Computed values

| formula | space group | case | functional | remark | result |
|---|---|---|---|---|---|
| tetragonal TaNi₆Cd | P4/mmm | ε_biax = -2% in the (001) plane | r2SCAN | - | reflectance at 589 nm 65.11 %; refractive index at 589 nm 2.724; extinction coefficient at 589 nm 4.167; refractive index at 193 nm 1.198; extinction coefficient at 193 nm 2.039 |
| TaAuGa2 | P4/mmm | - | r2SCAN | - | calculated band gap 0.00 eV |
| monoclinic YAlN₂ | C2/m | in the YScN₂ lattice | HSE06 | - | calculated band gap 2.25 eV |
| rhombohedral RbPtF₆ | R-3m | - | optPBE-vdW | - | formation energy -1.89 eV/atom |
| KFeSe2 | C2/c | +1.5% biaxial strain in the (001) plane, other dimensions held | r2SCAN | - | calculated smallest direct gap 1.236 eV |
| tetragonal ordered Si₀.₅Ge₀.₅ | I-4 | - | GFN1-xTB (tight binding) | - | volume 23.1 Å³/atom |
| monoclinic Lu₂AlNbO₇ | Cm | ε_biax = +1.6% in the (001) plane | PBEsol | - | volume 14.3 Å³/atom |
| monoclinic C₃H₉ClSi | P2₁/m | - | r2SCAN+D3(BJ) | - | mean electron effective mass 0.54 m_e |
| orthorhombic Hf₃Nb₃Ir₂ | Pmm2 | - | LDA | - | density of states within about 0.2 eV of the Fermi level 0.856 states/eV per atom |
| cubic TiFeNiGa | F-43m | - | r2SCAN | not the ground state | density of states within about 0.2 eV of the Fermi level 0.428 states/eV per atom; mean Fermi velocity 3.561 10⁵ m/s; spin polarisation near the Fermi level 48.75 %; shear modulus (Hill average) 85.98 GPa; Young's modulus (Hill average) 220.0 GPa; elastic constant C11 242.8 GPa |
| MnCu4Al5 | P4/mmm | - | PBEsol | doubtful | spin polarisation near the Fermi level -38.63 %; magnetocrystalline anisotropy (positive for an easy axis) 0.006 meV/atom; magnetocrystalline anisotropy per volume (positive for an easy axis) 0.077 MJ/m³ |
| rhombohedral Bi₈Te₃ | R-3m | ε_biax = -1% in the (0001) plane | r2SCAN | - | volume 36.0 Å³/atom |
| VFeCoGa | P4/nmm | - | r2SCAN | doubtful: the cells may be in different spin or electronic states, so their differences needn't come from the stated change | net magnetic moment 0.46 μB/atom |
| trigonal TiMo₃Co₈ | P3m1 | - | PBEsol | - | formation energy -0.09 eV/atom |
| hexagonal PtCu₆In | P-6m2 | - | PET-OMat-S (machine-learned potential) | - | formation energy -0.05 eV/atom |
| hexagonal ZnGa₂GeO₆ | P-6m2 | - | AM05 | - | density of states within about 0.2 eV of the Fermi level 0.065 states/eV per atom |